DFT results

* tetragonal LaPtSn2Si (I4mm): PBEsol+U+SOC density of electronic states g(E) within roughly 0.2 eV on either side of the Fermi level 0.312 states/eV per atom
* trigonal Rh2Ga2Ge (P-3m1), constrained to the Co2Ga2Ge lattice: HSE06 density of electronic states g(E) within roughly 0.2 eV on either side of the Fermi level 0.266 states/eV per atom